Calculated properties

HSE06 predicts that Co2Rh4Ni5 (space group P-1) has a calculated bandgap energy of 0.00 eV.

r²SCAN gives Y2FeAu (space group P4/mmm, #123) (+0.75% biaxial strain in the (001) plane) a DOS within ~0.2 eV of EF of 0.913 states/eV per atom, an average Fermi velocity of 3.716 10⁵ m/s and a DOS spin polarization near EF of -27.83 %.

HSE06 predicts that YNiLi (space group Pmma, #51) (remark: doubtful: it includes the strain energy of another functional's geometry) has a formation energy per atom of -0.20 eV atom⁻¹.

PET-MAD-S 1.6 (machine-learned potential) predicts that Lu2SbTe (space group Fd-3m, #227) has a longitudinal acoustic velocity (polycrystalline average) of 3.564 km/s, a vt (polycrystal) of 2.009 km/s and a θD from elastic constants of 221.0 K.